First-principles data

We ran PBEsol + Landauer transport on C at the asymmetric 104° grain boundary (2 -3 5)/(-1 0 -1) in MnP-type NiSi (lowest arrangement found, 3.16 solute atoms per nm²) (remark: the same calculation in r2SCAN missed its lab check on pure metals' clean boundaries; the solute changed the boundary's structure; a lower structure may exist; may depend on the cell's size; may not be converged) and found that its solute-induced increase in specific grain boundary resistance is 0.33 fΩ m², its ASR (area-specific resistance) is 2.18 fΩ m², its electron reflection coefficient R (mean), (2 -3 5) side incidence is 55.2 %, its electron reflection coefficient R (mean), (-1 0 -1) side incidence is 58.6 % and its Landauer conductance per unit area is 0.2615 ×10¹⁵ S/m².

We ran r²SCAN+rVV10 on BMe3 adsorbed on hydroxylated α-Al2O3(0001), with 15.3 bridging OH per nm² (associative (non-dissociative) adsorption at 0.73 nm⁻²) and found that its net Bader charge of the adsorbate is -0.03 e and its adsorbate-induced shift of the vacuum level is 0.61 eV.

When the gas-phase ion-pair formation e⁻ + InHMe2 → InMe2⁺ + H⁻ + e⁻ is calculated with CCSD(T)//ωB97X-D3(BJ) (remark: not checked against measurements), the minimum energy thermochemically required for the reaction at 0 K is 8.15 eV.

We ran r²SCAN+rVV10 on a Si atom (in Cl2Si; bonded to 2 Cl, and to 3 Co of the surface) of reacted SiHCl3 (split into Cl2Si (on Co), H (on Co) and Cl (on Co)) on clean Co(0001) (at a coverage of 1.19/nm²) (remark: other products may be lower) and found that its minimum Si–Cl bond length is 2.05 Å, its length of the longest silicon–chlorine bond is 2.17 Å, its minimum Si–Co bond distance to the substrate is 2.19 Å, its longest adsorbate–surface Si–Co bond is 2.52 Å and its z − z(top heavy atom of the adsorbate-free surface) is 1.8 Å.

We ran r2SCAN on interstitial Co in diamond-cubic Ge in Fd-3m (in its lowest form at each charge) and found that its V_rel (q = +1, E_F = VBM) is 7.6 Å3, its relaxation volume (charge state +1, electron reservoir at the CBM) is 15.0 Å3, its biaxial strain coefficient of the formation energy ((001) plane, tensile strain positive) in charge state +1, Fermi energy at the valence-band maximum is -44 meV/% and its formation energy strain slope, uniaxial tension ∥ [110], q = +1, E_F − E_VBM = 0 is -22 meV/%.

When Pca2₁ ZrO2 with 6.25% Be on cation sites, compensated by vacancies on 3.12% of O sites (σ = 0, single SQS configuration, Zr30Be2O62) is calculated with r²SCAN+rVV10, the mean Born charge of beryllium is 1.94 e, the mean Born charge of zirconium is 5.30 e and the mean Born charge of oxygen is -2.63 e.

We ran r2SCAN on the CsCl-type NiAl Σ3 (112)[1-10] symmetric tilt boundary with Al replacing Ni (number of solute atoms per unit GB area = 1.24 nm⁻²) and found that its shortest Al–Ni interatomic distance is 2.36 Å, its minimum Al–Al separation is 2.56 Å and its dilation normal to the GB plane relative to the clean GB is 0.03 Å.

We ran LAK ΔSCF on r²SCAN geometries on the mean line of the regular Ti atoms inside the electrode in a stack of monoclinic HfO2(010) sandwiched between TiN(001) electrodes (remark: one small model of the interface; the stack has a lower, rebuilt form) and found that its XPS binding energy of Ti 2p3/2 with respect to the Fermi level, calibrated to a single experimental line is 454.97 eV.

When the gas-phase addition RuOF4 + CH3OH → Ru(CH3O)(OH)F4 is calculated with PBE0-D3(BJ)//ωB97X-D3(BJ) (remark: not checked against measurements; spin-contaminated), the ΔH‡ (298 K, singlet path, vs. separated reactants) is 105.0 kJ mol⁻¹.

When the electron-induced loss of a singly charged hydrogen cation from gas-phase HOCO leaving neutral CO2 and 2 free electrons (parent molecule: hydroxyformyl radical) is calculated with CCSD(T)//ωB97X-D3(BJ) (remark: not checked against measurements), the minimum energy thermochemically required for the reaction at 0 K is 13.55 eV.

We ran r²SCAN+rVV10 on rev-vdW-DF2 geometries on single W atom on freestanding 1H-NbS2 monolayer with one S vacancy in the top S layer (remark: this method missed its lab check; noisy, as this method makes the sheet falsely magnetic) and found that its penetration transition-state energy vs. free atom is -4.41 eV and its energy at the top of the pass-through path measured from the adatom state on the pristine monolayer is 1.96 eV.

We ran PBEsol + Boltzmann transport with a constant mean free path on AgCa in Cmcm, #63 (DFT-r2SCAN optimised structure, a_0 < c_0 < b_0) (remark: the same calculation in r2SCAN missed its lab check; a component's sign depends on the scattering that is assumed) and found that its initial slope dρ_H/dB of the ordinary Hall resistivity for B ∥ a at 295 K (negative if electron-like) is 0.014 ×10⁻¹⁰ m³/C, its ordinary Hall coefficient R_0 at 295 K in a weak field parallel to b (negative for electron-like carriers) is 0.125 ×10⁻¹⁰ m³/C, its ordinary part of the weak-field Hall coefficient at 295 K for H//c (R_H < 0 if electron-like) is -1.88 ×10⁻¹⁰ m³/C and its direction-averaged initial slope dρ_H/dB of the ordinary Hall resistivity at 295 K (negative if electron-like) is -0.581 ×10⁻¹⁰ m³/C.

We ran ωB97M-V//ωB97X-D3(BJ) on the CF3CF2C(O)C(CF3)2 + F⁺ dissociation channel of isolated C6F12O⁺ (parent molecule: perfluoro(2-methyl-3-pentanone)) (remark: not checked against measurements) and found that its energy change on dissociation at 0 K is 10.82 eV.

When one In atom on free-standing monolayer h-BN with a four-atom hole (one N and its three neighbours) whose 6 rim atoms each carry one H (where it lands) is calculated with r²SCAN+rVV10 (remark: this method missed its lab check), the atom-to-midplane distance of the sheet is 2.82 Å.

When anion dissociation (GaHI2⁻ → GaI2 + H⁻, gas phase) is calculated with ωB97M-V//ωB97X-D3(BJ) (remark: not checked against measurements), the energy change on dissociation at 0 K is 3.87 eV.

We ran r2SCAN on an O atom (bonded to 1 In, 1 Ga and 1 Zn; 3.05 Å from the defect) at interstitial H (charge -1; as H on metal; nearest metals In at 1.8 Å, In at 1.9 Å, In at 2.6 Å, Zn at 3.2 Å and In at 3.6 Å) in amorphous InGaZnO4 (cooled at 270 K/ps) (remark: not checked against measurements; a learned potential made the glass; usually not the lowest form at this charge; without the cell's charged background, about 0.2 eV higher per unit of positive charge; with the core hole its sign may differ) and found that its initial-state O 1s core-level shift (CLS) from the mean O binding energy in the defect-free film is -0.33 eV and its O 1s binding energy shift without final-state effects, relative to the same atom in the absence of the defect is 0.06 eV.